r²SCAN+rVV10 predicts that the wurtzite MgTe (11-20) surface in P63mc, #186 (slab thickness = 11.4 Å) has an E_vac − E_CBM of 2.89 eV.
When NaCl (Fm-3m) is measured, the electron affinity is 0.5 eV (single crystal, from Ag vacuum threshold minus Ag contact barrier, internal photoemission threshold). PBE0@PBE gives the NaCl (001) surface (slab thickness = 11.2 Å) an E_vac − E_CBM of 0.99 eV.
optB88-vdW predicts that a nanosheet of SnPtSe4 in C2/m, #12 (2 monolayers) has an E_vac − E_CBM of 5.08 eV.
When CdSe (wurtzite, P63mc) is measured, the electron affinity is 4.95 eV (300 K). HSE06@PBE gives the zinc-blende CdSe (110) surface (slab thickness = 8.6 Å) an E_vac − E_CBM of 4.10 eV.
WC gives a nanosheet of InAlSeTe (remark: doubtful) an E_vac − E_CBM of 4.38 eV.
Experimentally, SiO2 (phase not stated) has an electron affinity of 0.9 eV. MS2 predicts that the rutile-type SiO2 (100) surface (slab thickness = 10.5 Å) has an E_vac − E_CBM of 3.59 eV.
optB88-vdW gives a nanosheet of CdI2-type HfS2 (2 monolayers) an E_vac − E_CBM of 5.42 eV.
DFT (PBE) gives a nanosheet of Mo3Se5S (remark: doubtful) an E_vac − E_CBM of 4.03 eV.